At the r2SCAN meta-GGA level, Hf3ZrSb2As2 in P-3m1 (-1.5% biaxial strain in the (10-10) plane) shows an energy relative to the unstrained structure of 5.876 meV per atom and an average in-plane stress (tensile positive) of -2.860 GPa.

At the DFT (PBEsol) level, K2CuAuCl6 in I4/mmm (+1% biaxial strain in the (001) plane) shows an energy relative to the unstrained structure of 0.537 meV per atom and an average in-plane stress (tensile positive) of 0.581 GPa.

At the GFN1-xTB (tight binding) level, TiVN$_2$ in No. 12 (-0.75% uniaxial strain along [001]) shows an energy relative to the unstrained structure of 0.111 meV per atom and a uniaxial stress (+ tensile, − compressive) of -1.180 GPa.

At the DFT (PBEsol) level, BaCaSr$_2$Zn$_2$Bi$_4$ in No. 8 (+3% biaxial strain in the (001) plane, other dimensions held) shows an energy relative to the unstrained structure of 14.47 meV per atom and an average in-plane stress (tensile positive) of 2.288 GPa.

At the CHGNet 0.3.0 (machine-learned potential) level, Ta$_2$Ru$_4$CoNi in No. 123 (-3% uniaxial strain along [001], other dimensions held) (remark: doubtful: it relaxed to a cell whose proportions differ from the given one's by over 8%) shows an energy relative to the unstrained structure of 12.99 meV per atom and a uniaxial stress (+ tensile, − compressive) of -10.58 GPa.

According to r2SCAN meta-GGA, TaCo$_2$ in No. 227 (-1.5% biaxial strain in the (001) plane) (remark: doubtful) has an energy relative to the unstrained structure of 6.070 meV per atom and an average in-plane stress (tensile positive) of -5.052 GPa.

At the MACE-MPA-0 (machine-learned potential) level, Zr$_8$Co$_3$Cu in No. 21 (+1% biaxial strain in the (010) plane) shows an energy relative to the unstrained structure of 1.418 meV per atom and an average in-plane stress (tensile positive) of 1.217 GPa.

According to MACE-MPA-0 (machine-learned potential), Ti$_6$IrCo in No. 139 (+6.75% shear strain between [110] and [001]) has an energy relative to the unstrained structure of 16.55 meV per atom and a shearing stress of 5.075 GPa.

At the MACE-MPA-0 (machine-learned potential) level, LaRh2O6 in P-31m (-1.2% biaxial strain in the (10-10) plane) shows an energy relative to the unstrained structure of 2.300 meV per atom and an average in-plane stress (tensile positive) of -2.260 GPa.

At the SevenNet-0+D3(BJ) (machine-learned potential) level, InAl$_4$N$_2$P$_3$ in No. 160 (+2% biaxial strain in the (0001) plane) shows an energy relative to the unstrained structure of 7.003 meV per atom and an average in-plane stress (tensile positive) of 3.258 GPa.

According to optPBE-vdW, SnGe3Si6 in Imm2 (+2.25% shear strain between [001] and [010]) has an energy relative to the unstrained structure of 2.146 meV per atom and a shearing stress of 1.336 GPa.

At the GFN1-xTB (tight binding) level, Si$_5$Ge$_4$Sn in No. 44 (-1.2% uniaxial strain along [001]) shows an energy relative to the unstrained structure of 0.753 meV per atom and a uniaxial stress (+ tensile, − compressive) of -0.820 GPa.

At the rVV10 level, alpha-Bi$_2$SeO$_5$ (+4.5% biaxial strain in the (010) plane) shows an energy relative to the unstrained structure of 18.96 meV per atom and an average in-plane stress (tensile positive) of 3.704 GPa.

According to MACE-MPA-0 (machine-learned potential), Cu$_2$CdGeSe$_2$Te$_2$ in No. 5 (-1.6% biaxial strain in the (010) plane) has an energy relative to the unstrained structure of 2.036 meV per atom and an average in-plane stress (tensile positive) of -0.767 GPa.

According to MACE-MPA-0 (machine-learned potential), YSc$_4$N$_5$ in No. 166 (+2% uniaxial strain along [1-100]) has an energy relative to the unstrained structure of 5.223 meV per atom and a uniaxial stress (+ tensile, − compressive) of 6.857 GPa.

According to PET-OMat-S (machine-learned potential), Mn$_2$Co$_{21}$B$_6$ in No. 225 (+0.75% biaxial strain in the (001) plane) has an energy relative to the unstrained structure of 1.276 meV per atom and an average in-plane stress (tensile positive) of 2.753 GPa.

At the SOGGA level, AlBiS in No. 36 (-3% biaxial strain in the (001) plane, other dimensions held) (remark: doubtful) shows an energy relative to the unstrained structure of 16.61 meV per atom.

According to DFT (PBEsol), hexagonal CrSi$_2$ (-0.5% uniaxial strain along [0001]) has an energy relative to the unstrained structure of 0.378 meV per atom and a uniaxial stress (+ tensile, − compressive) of -2.010 GPa.

According to r2SCAN meta-GGA, Ba$_2$SnTe$_3$ in No. 15 (+1.5% biaxial strain in the (001) plane) has an energy relative to the unstrained structure of 3.083 meV per atom and an average in-plane stress (tensile positive) of 0.843 GPa.

At the PET-MAD-S 1.6 (machine-learned potential) level, NbSi2O6 in P-31m (-0.75% uniaxial strain along [0001]) shows an energy relative to the unstrained structure of 0.438 meV per atom and a uniaxial stress (+ tensile, − compressive) of -2.176 GPa.

According to PET-MAD-S 1.6 (machine-learned potential), Hf$_5$Cd$_4$Al in No. 123 (+1% biaxial strain in the (001) plane) has an energy relative to the unstrained structure of 2.123 meV per atom and an average in-plane stress (tensile positive) of 1.657 GPa.

At the rVV10 level, C$_{18}$H$_{12}$Br$_4$ in No. 2 (-1.2% biaxial strain in the (001) plane) shows an energy relative to the unstrained structure of 0.246 meV per atom and an average in-plane stress (tensile positive) of -0.288 GPa.

At the HISS level, TaAs in No. 109 (+2% uniaxial strain along [100], other dimensions held) shows an energy relative to the unstrained structure of 7.030 meV per atom and a uniaxial stress (+ tensile, − compressive) of 6.567 GPa.

According to SCC-DFTB (tight binding), 4H-Ag (-1% uniaxial strain along [0001]) (remark: doubtful: the k-mesh, or the interpolation on it, may be too coarse) has an energy relative to the unstrained structure of 0.594 meV per atom and a uniaxial stress (+ tensile, − compressive) of -0.831 GPa.